Calculated properties

| Crystal | Symmetry | Case | Theory | Atomic volume [Å3/atom] |
|---|---|---|---|---|
| Al1 Ga1 In1 Sb3 | P3m1, trigonal | - | PBE+D3 | 31.4 |
| TaNb2N3 | P-6m2 | - | PET-OMat-S (machine-learned potential) | 11.1 |
| Al3 Cu1 Ir1 Mo3 | P3m1, trigonal | +1% biaxial strain in the (0001) plane | PET-MAD-S 1.6 (machine-learned potential) | 15.8 |
| TiSi2N4 | Cc | - | PET-OMAD-S (machine-learned potential) | 10.3 |
| MgCd3S2Se2 | Amm2 | -2.4% biaxial strain in the (010) plane | SevenNet-0 (machine-learned potential) | 26.6 |
| ordered Hf0.5Ti0.5O2 | P-4m2, tetragonal | - | PET-OMat-S (machine-learned potential) | 10.7 |
| N4 Nb2 Ta1 V1 | R3m, rhombohedral | - | PET-MAD-S 1.6 (machine-learned potential) | 10.3 |
| Pt1 Zn1 Zr4 | C2/m, monoclinic | - | PW91 | 20.2 |